Simulation summary

As₂Se₃ glass, reaction As-As + H2O → As-OH + H-As of one molecule with one As-As bond, mean of representative bonds, n = 3 | r2SCAN on r2SCAN+rVV10 geometries (remark: barely checked against measurements; a learned potential made the glass; probably about 0.2 eV too low, to judge by coupled cluster on molecules; many such bonds gave no path; at some sites the attacked bond doesn't fully break; at some sites a higher saddle may lie on the way) | relative TS energy ΔETS (w.r.t. the gas-phase reactant and guest-free glass) 2.06 eV | energy barrier relative to the most stable pre-reaction complex at the bond 2.33 eV
*SiCl₂N(CH₃)₂ → *SiClN(CH₃)₂ + *Cl on CoSi₂(111) (Si-terminated) | optB88-vdW//rev-vdW-DF2 (remark: not checked against measurements) | ΔE_rxn (species adsorbed separately) 0.38 eV
amorphous InGaZnO4 (cooled at 3 K/ps), O atom (bonded to 1 In, 2 Ga and 1 Zn; 2.95 Å from the defect) at an O vacancy (charge +2; the missing O was bonded to 3 Ga; nearest metals Ga at 1.7 Å, Ga at 2.1 Å, Ga at 2.7 Å, Ga at 2.7 Å and In at 3.3 Å) | LAK on r2SCAN geometries (remark: such values missed their lab check; a learned potential made the glass; includes a lasting rearrangement of the glass) | ¹⁷O quadrupolar coupling constant C_Q -2.38 MHz
bare W(110) slab, reaction [C2H5O]* + Hf(NMe2)4 → NMe2* + [C2H5O]Hf(NMe2)3 (Hf(NMe2)4 = tetrakis(dimethylamido)hafnium) at a full inhibitor layer of ethanol (bound by EtOH → C2H5O* + ½ H2; 6.7 per nm²), 1.48 nm² of surface per supercell | rev-vdW-DF2//r2SCAN+rVV10 (remark: not checked against measurements; an inhibitor lifts off the surface, over an unknown barrier; an unconfirmed saddle) | energy of the transition state with respect to the separated reactants 2.01 eV | reaction barrier from the adsorbed state 2.62 eV
amorphous Ga2O3, O atom (bonded to 3 Ga; 3.47 Å from the defect) at an O vacancy holding two H (charge +2; as one H on metal and a hydroxyl; the missing O was bonded to 4 Ga; nearest metals Ga at 1.8 Å, Ga at 2.1 Å, Ga at 2.2 Å, Ga at 2.4 Å and Ga at 3.3 Å) | r2SCAN (remark: not checked against measurements; a learned potential made the glass; without the cell's charged background, about 0.2 eV higher per unit of positive charge; with the core hole its sign may differ) | O 1s binding energy shift in the initial-state approximation, relative to the O mean in the pristine film -0.02 eV | ΔEB(O 1s, initial state) with respect to the same site in the defect-free cell 0.08 eV
SiMe3Cl adsorbed on α-cristobalite SiO2(101) with 4.9 Si-CH3 per nm², not dissociated, surface concentration 0.61E14 cm-2 | CCSD(T)-corrected RPA+rSE//r2SCAN+rVV10 (remark: not checked against measurements) | Ead (negative values indicate attraction to the surface) -0.29 eV
(20-21) twin boundary in WC-type WC | r2SCAN | minimum C-C distance 1.47 Å | minimum C–W separation 2.12 Å | minimum W-W distance 2.76 Å
hcp Ru (101̄2)[12̄10] symmetrical tilt grain boundary containing Ta, replacing Ru, 2.92 solute atoms per nm² | PBEsol + Landauer transport (remark: the same calculation in r2SCAN missed its lab check on pure metals' clean boundaries; may not be converged) | solute contribution to the specific grain boundary resistance -0.005 fΩ m² | RA 0.539 fΩ m² | mean reflection coefficient for electrons 48.3 % | areal Landauer conductance 0.8948 ×10¹⁵ S/m²
cubic GaP, C(Ga), charge state +1, free-carrier scattering neglected, defect concentration 1 × 10²⁰ cm⁻³ | r2SCAN + T-matrix and Boltzmann transport (remark: this method missed its lab check on dopants that give free carriers; the defect's scattering is probably a little low) | lattice thermal conductivity at 300 K with defect scattering from force-constant changes only 68.8 W/mK
silicon-doped wurtzite GaN (12.5% of the cation sites) with 4.17% compensating cation vacancies, σ = 0, monodomain, single SQS configuration, Ga₄₀Si₆N₄₈ | r2SCAN+rVV10 (remark: not checked against measurements) | stiffness matrix element C11 352 GPa | stiffness matrix element C12 128 GPa | stiffness matrix element C13 93 GPa | stiffness matrix element C33 384 GPa | stiffness matrix element C44 95 GPa
Ta₅N₆ in #193, Cu(Ta), lowest-energy inequivalent site | optB86b-vdW on r2SCAN geometries (remark: not checked against measurements) | Cu impurity formation energy, referenced to bulk Cu and bulk Ta 2.08 eV
Ge (Fd-3m) doped with 1.56 at.% substitutional Al (6.8×10²⁰ cm⁻³), neutral dopants in a periodic supercell, undoped r2SCAN lattice parameters, without SOC, CBM taken at L | TASK on r2SCAN geometries (remark: not checked against measurements) | ratio of free-hole concentration to dopant concentration 1
rutile cell of 8 TiO₂ formula units with substitution of 1 Al for Ti and 1 F for O, lowest-energy config. found, (110) film strained to match SnO₂, s.g. P1, ideal rutile axes a ≤ b | LDA (remark: not checked against measurements; undoped rutile TiO2 comes out much too soft; includes local shifts around the defects) | mean Ti polar displacement along the a axis 0.067 Å | average polar displacement of Ti along b 0.032 Å | average Ti polar off-centering along c 0.093 Å
gas-phase ion-pair formation e⁻ + MgH(OiPr) → Mg(OiPr)⁺ (rearranged) + H⁻ + e⁻ | CCSD(T)//ωB97X-D3(BJ) (remark: not checked against measurements) | thermochemical reaction threshold ΔE(0 K) 9.36 eV
α-quartz GeO2 in P3121, interstitial H, charge 0, spin 1/2, about C1 symmetry, nucleus: Ge with 3 O at 1.78 to 1.82 Å, with the most spin | r2SCAN on HSE06 geometries (remark: this charge is never the stable one) | integrated spin magnetization in the atom's Voronoi volume 0.443 electrons
LaI₂ in #139, r²SCAN geometry | PBEsol (remark: without dispersion, so weakly bound layers or chains may lie too far apart) | average Fermi velocity 4.36 ×10⁵ m/s